- Mg2TaN3 (Cmc21, No. 36): DFT (PBEsol) volume 13.1 Å³ per atom
- Zn4SnS6 (C222): HSEsol volume 20.9 Å³ per atom